{"compound": "triclinic Cd3Hg5Te10Zn2", "space_group": "P1, triclinic", "method": "optB88-vdW", "remark": "doubtful: it includes the strain energy of another functional's geometry", "alloy formation enthalpy from the Cm parent compounds Cd4ZnTe5 and Hg4ZnTe5 [meV per atom]": 2.777}
{"compound": "cubic Ni3RuSi8", "space_group": "Pm-3m, cubic", "method": "DFT-PBE", "remark": "doubtful", "density of states within about 0.4 eV of the Fermi energy [states/eV per atom]": 0.242}
{"compound": "(11-20)-oriented CuPt-ordered In0.5Ga0.5As surface", "space_group": "R3m, rhombohedral", "system": "6.3 Å slab", "method": "DFT (LDA)", "E_vac − E_VBM [eV]": 5.16}
{"compound": "(110)-oriented orthorhombic GePbSSe surface", "space_group": "Pmn21, orthorhombic", "system": "7.6 Å slab", "method": "DFT-PBE", "surface energy γ [J/m²]": 0.27}
{"compound": "1T-SSeSn", "system": "two-dimensional (2D) nanosheet, thickness of 2 layers", "method": "r²SCAN+D3(BJ)", "remark": "doubtful", "E_vac − E_VBM [eV]": 6.19}
{"compound": "(001)-oriented orthorhombic C3Ta2Ti surface", "space_group": "Immm, orthorhombic", "system": "18.7 Å slab", "method": "DFT (LDA)", "density of states within about 0.2 eV of the Fermi energy [states/eV per atom]": 0.340}
{"compound": "tetragonal AlNi", "space_group": "P4/mmm, tetragonal", "system": "(001) biaxial strain, ε_∥ = -1%", "method": "optB88-vdW", "density of states within about 0.4 eV of the Fermi energy [states/eV per atom]": 0.429}
{"compound": "hexagonal MoSSe", "space_group": "P-6m2, hexagonal", "system": "neutral V_Mo center (next to 6 Se), +0.8% biaxial strain in the (0001) plane, 24-atom supercell", "method": "PBE+D3(BJ)", "calculated energy gap between occupied and unoccupied states [eV]": 0.000}
{"compound": "monoclinic Ge2Hg3MgSe8", "space_group": "C2, monoclinic", "method": "optB88-vdW", "hole effective mass (harmonic mean over directions) [m0]": 0.183, "alloy formation enthalpy from the I-4 parent compounds Hg2GeSe4 and Mg2GeSe4 [meV per atom]": -0.596}
{"compound": "triclinic Al3GaO8Pb2", "space_group": "P1, triclinic", "method": "SevenNet-l3i5 (machine-learned potential)", "volume [Å^3/atom]": 15.0}
{"compound": "TiMoSi4", "space_group": "F222", "system": "(110) surface, 4.1 Å film", "method": "DFT-PBE", "surface energy γ [J/m²]": 2.09}
{"compound": "monoclinic AuKO2", "space_group": "P21/c, monoclinic", "method": "SevenNet-l3i5+D3(BJ) (machine-learned potential)", "incompressibility [GPa]": 58}
{"compound": "ZrTi3O8", "space_group": "Pm", "system": "neutral O vacancy (site 5 of 8), 24-atom cell, from the pure elements", "method": "DFT-PBEsol", "formation energy [eV]": 5.77}
{"compound": "rhombohedral ordered Sn0.75Si0.25O2", "space_group": "R-3, rhombohedral", "system": "neutral H_i center, 24-atom simulation cell", "method": "DFT-PBEsol", "max. displacement of host atoms [Å]": 0.206}
{"compound": "cubic AgAuTa6", "space_group": "Pm-3, cubic", "system": "Pd_Ag center, 1 of 4 replaced", "method": "SevenNet-l3i5 (machine-learned potential)", "ΔE_sub [eV]": -1.59}
{"compound": "monoclinic Se4SnV", "space_group": "C2/m, monoclinic", "method": "PBE+D3(BJ)", "average spacing between adjacent layers [Å]": 5.626}